{"formula": "Zr6Re6AlSi5", "sg": "P-62c", "xc": "r²SCAN", "net moment [μB per atom]": 0.00}